Simulation summary

With r²SCAN, we obtain for PrFeB4 (I4/mmm) a formation energy per atom of -0.46 eV per atom.
With HSE06, we obtain for Zn8Ge3SiO16 (P-4, No. 81) a calculated energy gap of 4.07 eV.
With r²SCAN+rVV10, we obtain for CsTh2As3 (P-3m1, No. 164) (elements: metals) a formation energy of the most stable exchange antisite pair of 4.47 eV.
Calculations on the (010) surface of In3AsTe3 (Cm) with r²SCAN yield an ionisation energy of 5.07 eV.
With r²SCAN, we obtain for ScTi8N9 (I4/mmm) a formation energy per atom of -1.96 eV per atom.
With r²SCAN, we obtain for Hf3ZrAsN4Te (P3m1, No. 156) a D_calc of 9.27 g/cm^3, a formation energy with respect to competing phases of 23 meV/atom, a cohesive energy of 6.51 eV per atom and a DOS at E_F of 0.15 per eV per atom.
With r²SCAN, we obtain for the (0001) surface plane of MoAlB4 (P6/mmm, No. 191) (slab: large) a r2SCAN-calculated adsorption energy E_ads for NH3 of -1.00 eV.
With r²SCAN, we obtain for Au3TaS4 (P-43m, No. 215) a mean atomic volume of 26.1 Å3/atom.
With r²SCAN, we obtain for La3YSi4O13 (P-1) a compression modulus of 95 GPa.
Calculations on Ca7Ta16TeO48 (Cm, No. 8) with r²SCANh yield a calculated fundamental gap including spin–orbit effects of 1.66 eV, a D_calc of 7.25 g/cm^3 and a formation energy with respect to competing phases of 96 meV/atom.
With r²SCAN, we obtain for the (2-1-13) surface plane of Pr12In5As9 (P31m, No. 157) an adsorption energy of intact H2 (r²SCAN) of -0.15 eV.
With HSE06, we obtain for Al3SbP2 (Cmc2_1, No. 36) a calculated energy gap of 2.17 eV.
With r²SCAN, averaged at 300 K, over all directions, we obtain for CuMgBeAlS4 (P2_1, No. 4) an avg. m_h* of 1.60 mₑ.
Calculations on the (310) surface plane of NiCoRh4O8 (F-43m, No. 216) with r²SCAN yield a surface energy of 1.74 J/m2.
Calculations on the (001) surface plane of Sr5Cu12HgSi6Se24 (C2, No. 5) with r²SCAN yield a surface energy of 0.24 J/m2.
With r²SCAN, we obtain for the (011) surface plane of Ta2WC3 (Pnma, No. 62) a surface energy of 2.83 J/m2.
With r²SCAN+rVV10, we obtain for WAsPSe2 (P3m1, No. 156) a D_calc of 6.76 g/cm^3, a formation energy with respect to competing phases of 48 meV/atom and a cohesive energy of 4.41 eV per atom.
Calculations on TaNb5O8(PO4)4F2 (P2_1/c, No. 14) with r²SCAN+rVV10 yield a magnetic moment of 0.00 μB per atom.
With r²SCAN, we obtain for Sr2CaAl2As2P2 (C2/c, No. 15) a D_calc of 3.57 g/cm^3, a formation energy with respect to competing phases of -16 meV/atom and a cohesive energy of 4.03 eV per atom.
Calculations on CuTiTeO6 (C2, No. 5) with HSE06 yield a calculated energy gap of 3.58 eV.
With HSE06, we obtain for nepheline (NaAlSiO4) a calculated energy gap of 6.29 eV.
With r²SCAN, we obtain for V5Ag (P4/nmm, No. 129) a formation energy per atom of 0.04 eV per atom.
Calculations on Sr2Ca(SO4)F4 (Pmma) with HSE06 yield a mean atomic volume of 14.0 Å3/atom.
With r²SCAN, we obtain for Ca3MgCdO5 (Cm, No. 8) a mean atomic volume of 12.7 Å3/atom.
With r²SCAN+U+rVV10, we obtain for alpha-CoV2O6 (C2/m, No. 12) a D_calc of 4.39 g/cm^3 and a formation energy with respect to competing phases of -14 meV/atom.
Calculations on Zr2GeSiSe2 (P-4m2, No. 115) with r²SCAN yield a calculated energy gap of 0.00 eV.
Calculations on La4Ga6IF (R3m) with r²SCAN+rVV10 yield a formation energy per atom of -1.31 eV per atom.
With r²SCAN, we obtain for the (10-10) surface of Nb2GaC MAX phase (P63/mmc) an adsorption energy of intact H2O (r²SCAN) of -0.79 eV.
With r²SCAN, we obtain for MgZr12CdC6Te4 (P-6, No. 174) a magnetic moment of 0.00 μB per atom.
Calculations on Cr4GaB4 (Pmmm) with r²SCAN yield a shear modulus of 137 GPa and a modulus of elasticity of 330 GPa.
With r²SCAN, we obtain for Sr4Sm4Ga3AlO16 (C2) a formation energy per atom of -3.08 eV per atom.
Calculations on sigma-Ni2P2O7 with r²SCAN+U yield a magnetic moment of 0.00 μB per atom.